DFT results

Pt (platinum) (space group Fm3̄m), -3.6% uniaxial strain along [001] by EAM (force field) -> energy relative to the unstrained cell 2.274 meV/atom, uniaxial stress, positive in tension -1.177 GPa
Na4Li4HfTiO8 (space group P-1) by HSE06+BSE -> binding energy of the lowest direct exciton 1.411 eV, energy of the lowest bright exciton 3.466 eV, refractive index at 589 nm with excitons 1.974